* MgWRh$_2$(110) slab (P4/mmm), 6.1 Å slab: r2SCAN+SOC surface energy σ 2.2 J/m2
* AuCuSi(110) slab (F-43m), 8.1 Å slab: vdW-DF3-opt1 surface energy σ 1.1 J/m2
* monoclinic wolframite-type copper tungstate(001) slab, 10.0 Å slab: AM05 (remark: not the ground state; doubtful: it includes the strain energy of another functional's geometry) surface energy σ 0.9 J/m2
* CdSnO3 (R3c), (11-20) surface, 11.1 Å film: HISS+SOC (remark: doubtful: it includes the strain energy of another functional's geometry) surface energy σ 1.4 J/m2
* Nb$_3$WMo$_2$(010) slab (Cm), 9.6 Å slab: r2SCAN+SOC (remark: doubtful: it includes the strain energy of another functional's geometry) surface energy σ 3.3 J/m2
* Hf$_2$Mn$_3$Fe(10-10) slab (P6$_3$/mmc), 8.3 Å slab: DFT-r2SCAN (remark: doubtful) surface energy σ 1.9 J/m2
* Ti$_3$V$_2$N$_4$(001) slab (C2/m), 12.4 Å slab: PET-OMat-S (machine-learned potential) surface energy σ 1.8 J/m2
* Co4Ni5 (I4/mmm), (100) surface, 7.4 Å film: DFT-PBEsol surface energy σ 2.8 J/m2
* Rb2LiCrI6 (P-3m1), (10-10) surface, 6.8 Å film: r2SCAN+SOC (remark: doubtful: it includes the strain energy of another functional's geometry) surface energy σ 0.1 J/m2
* SrPd$_2$In(11-20) slab (R-3m), 11.5 Å slab: DFT-PBEsol surface energy σ 1.0 J/m2
* eta-uranium trioxide(100) slab, 7.8 Å slab: N12 (remark: doubtful: it includes the strain energy of another functional's geometry) surface energy σ 0.5 J/m2
* In$_3$Te$_2$(11-20) slab (R-3m), 6.5 Å slab: DFT-PBEsol surface energy σ 0.3 J/m2
* Zr$_5$Ru$_4$Ni(110) slab (P4/mmm), 9.1 Å slab: PET-OMat-S (machine-learned potential) surface energy σ 1.7 J/m2
* CaTi$_2$Ga$_4$(100) slab (I4/mmm), 6.8 Å slab: PET-OMat-S (machine-learned potential) surface energy σ 1.4 J/m2
* Ag$_2$CuIn$_4$(110) slab (C2/m), 12.2 Å slab: BEEF-vdW (remark: doubtful: it includes the strain energy of another functional's geometry) surface energy σ 0.6 J/m2
* NbNi2Al5 (I4/mmm), (100) surface, 3.9 Å film: HISS (remark: doubtful: it includes the strain energy of another functional's geometry) surface energy σ 2.0 J/m2
* CaRuRhC$_2$(100) slab (I-4m2), 14.8 Å slab: SOGGA (remark: doubtful: it includes the strain energy of another functional's geometry) surface energy σ 1.7 J/m2
* Mg$_3$HfPd$_4$(110) slab (P4/mmm), 6.9 Å slab: DFT-r2SCAN surface energy σ 1.3 J/m2
* Ti$_2$MoGe$_6$(001) slab (C222), 6.7 Å slab: HSE12 (remark: doubtful: it includes the strain energy of another functional's geometry) surface energy σ 1.8 J/m2
* YV$_2$Al$_4$(101) slab (I4/mmm), 12.3 Å slab: DFT-r2SCAN surface energy σ 1.9 J/m2
* Ti$_2$IrO$_5$(001) slab (C2/m), 9.7 Å slab: vdW-DF2 (remark: doubtful: it includes the strain energy of another functional's geometry) surface energy σ 1.2 J/m2
* Heusler ZrNi$_2$Ga(110) slab (Fm-3m), 10.7 Å slab: DFT-HSE06 (remark: doubtful: it includes the strain energy of another functional's geometry) surface energy σ 1.6 J/m2
* lithium hexafluorogermanate (Li$_2$GeF$_6$) (P4$_2$/mnm), (001) surface, 8.8 Å slab: N12 (remark: doubtful: it includes the strain energy of another functional's geometry) surface energy σ 0.2 J/m2
* BaIrRhP$_2$(100) slab (I-4m2), 3.9 Å slab: HISS (remark: doubtful: it includes the strain energy of another functional's geometry) surface energy σ 1.2 J/m2
* CaMgLa2 (P4mm), (110) surface, 5.2 Å film: DFT-r2SCAN surface energy σ 0.6 J/m2
* Pt$_5$Al(10-10) slab (P-62m), 16.6 Å slab: MEAM (force field) surface energy σ 2.2 J/m2
* Li$_2$PtAl(110) slab (F-43m), 6.4 Å slab: DFT-PBEsol surface energy σ 1.2 J/m2
* Ta$_3$NbMo$_2$(110) slab (P4/mmm), 6.8 Å slab: DFT-HSE06 (remark: doubtful: it includes the strain energy of another functional's geometry) surface energy σ 2.9 J/m2
* In$_2$Al$_3$P$_2$As$_3$(100) slab (C2), 13.6 Å slab: r2SCAN+SOC (remark: doubtful: it includes the strain energy of another functional's geometry) surface energy σ 1.1 J/m2
* La$_5$IrGa$_2$(100) slab (Pbam), 11.9 Å slab: HSE12s (remark: doubtful: it includes the strain energy of another functional's geometry) surface energy σ 0.7 J/m2
* YZnSn$_2$(100) slab (P4/nmm), 8.6 Å slab: DFT-PBEsol surface energy σ 1.0 J/m2
* Ti$_3$Sb(101) slab (I4/mcm), 4.6 Å slab: DFT-r2SCAN surface energy σ 1.4 J/m2